{"formula": "CaTlI3", "sg": "No. 11", "case": "2D form, 2L", "xc": "rVV10", "orientationally averaged effective hole mass (harmonic average) [m₀]": 1.261}
{"formula": "Sc2TaNbO8", "sg": "No. 3", "xc": "SCAN", "calculated energy gap [eV]": 4.2}
{"formula": "Mg3Au2In", "sg": "No. 123", "xc": "r²SCAN", "density of states within about 0.2 eV of the Fermi energy [states/eV per atom]": 0.322}
{"formula": "In5Ga2As2Sb5", "sg": "No. 8", "case": "In-site Mg (site 3 of 5), 1-in-15 replacement", "xc": "HSE", "density of states within about 0.4 eV of the Fermi energy [states/eV per atom]": 0.120}
{"formula": "HfZr2Se3Te3", "sg": "No. 156", "case": "Te-site S (site 3 of 3), 1-in-12 replacement", "xc": "rVV10", "density of states within about 0.4 eV of the Fermi energy [states/eV per atom]": 0.257}
{"formula": "V3Ru2Fe2", "sg": "No. 166", "xc": "GGA-PBEsol", "second-order elastic constant C13 [GPa]": 127.3, "second-order elastic constant C33 [GPa]": 311.8, "second-order elastic constant C44 [GPa]": 75.24, "maximum site-projected spin moment [μB]": 1.589, "Poisson's ratio ν_H in the Hill approximation": 0.312, "polycrystalline longitudinal elastic wave velocity v_l [km/s]": 6.041}
{"formula": "SbS2", "sg": "No. 12", "xc": "PET-OMat-S+D3(BJ) (machine-learned potential)", "volume per atom [Å³ per atom]": 23}
{"formula": "PdTl2BrCl5", "sg": "No. 107", "xc": "HSE", "ΔE_f [eV atom⁻¹]": -0.8}
{"formula": "Hg3ZnTe4", "sg": "R3m", "case": "(11-20) surface, 9.1 Å film", "xc": "GGA-PBEsol", "electron affinity [eV]": 4.1}
{"formula": "NiAs-type BaO", "sg": "No. 194", "case": "(11-20) surface, slab thickness = 15.0 Å", "xc": "HSEsol", "electron affinity [eV]": 0.6, "expt.": "BaO (Fm-3m): electron affinity 1 eV"}
{"formula": "WRuGe2", "sg": "No. 225", "case": "(110) surface, slab thickness = 8.6 Å", "xc": "r²SCAN", "mean nearest-neighbour distance [Å]": 2.551, "height difference between the highest and lowest nuclei in the film [Å]": 6.875, "shortest interatomic distance [Å]": 2.502}
{"formula": "Sn2Ge3S2Se3", "sg": "No. 8", "xc": "MACE-MPA-0 (machine-learned potential)", "ΔE_f [eV atom⁻¹]": -0.3}